| compound | space group | theory | spin polarisation of the current, negative for the minority spin [%] | lowest plasma frequency of any direction [eV] | highest plasma frequency of any direction [eV] | resistivity times mean free path [10⁻¹⁶ Ω m²] | resistivity times mean free path, along the best axis [10⁻¹⁶ Ω m²] | resistivity times mean free path, along the worst axis [10⁻¹⁶ Ω m²] |
|---|---|---|---|---|---|---|---|---|
| Hf$_{5}$Ge$_{3}$ | I4/mcm | r²SCAN | 0.00 | 1.75 | 3.28 | 28.0 | 16.5 | 42.8 |